Calculated properties

Formula & Space group & Method & Result \\
\hline
C$_{16}$H$_{12}$N$_{2}$S$_{2}$ & P2$_{1}$/m, monoclinic & HSE06 & calculated least direct gap 2.46 eV; calculated band gap with spin-orbit coupling 2.46 eV \\
AgF$_{4}$Rh & P2$_{1}$/c, monoclinic & r²SCAN+SOC & valence spin splitting 0.00 meV; valence spin splitting coefficient α 0.00 eV Å; conduction spin splitting 0.00 meV; conduction spin splitting coefficient α 0.00 eV Å \\
Au2Zn2In & I4/mmm & r2SCAN & electrons per atom (filled shells, Au 5d) 9.7; band centre from the Fermi level (filled shells, Au 5d) -5.05 eV; electrons per atom (filled shells, Zn 3d) 10; band centre from the Fermi level (filled shells, Zn 3d) -7.74 eV; electrons per atom (filled shells, In 5s) 1.5; band centre from the Fermi level (filled shells, In 5s) -5.05 eV \\
Ca$_{6}$H$_{2}$O$_{13}$Si$_{3}$ & P$\bar{1}$, triclinic & r2SCAN & mean Bader basin volume (Ca) 11.9 Å³; mean Bader basin volume (H) 2.9 Å³; mean Bader basin volume (Si) 2.8 Å³; mean Bader basin volume (O) 16.3 Å³ \\
FeLa$_{6}$Te$_{2}$ & P$\bar{6}$2m, hexagonal & r2SCAN & mean spins within spheres (Fe) 2.54 μB \\
GaRb$_{2}$Sb$_{2}$ & Pnma, orthorhombic & r²SCAN+rVV10 & distance to the next valence band 0.00 eV \\
CuRh$_{2}$Sn$_{2}$ & Pmma, orthorhombic & r2SCAN & reflectance (450 nm) 41 %; reflectance (550 nm) 44 %; reflectance (633 nm) 47 %; reflectance (650 nm) 49 % \\
S$_{6}$SnV$_{3}$ & P6$_{3}$22, hexagonal & r2SCAN & energy of formation -0.98 eV per atom \\
HfMn$_{5}$Ti$_{4}$ & P4/mmm, tetragonal & r2SCAN & states at the Fermi level 0.95 per eV per atom \\
CsAgP2O6 & P21/c & r2SCAN & energy of formation -2.08 eV per atom \\
Y3Pd3Ga8 & Immm & r2SCAN & energy of formation -0.78 eV per atom \\
Ca3Zn3Al & Cmcm & r2SCAN & interband ε2 (0.5 eV) 79; interband ε2 (0.75 eV) 57; interband ε2 (1 eV) 38; interband ε2 (1.25 eV) 28; interband ε2 (1.5 eV) 27; interband ε2 (2 eV) 14 \\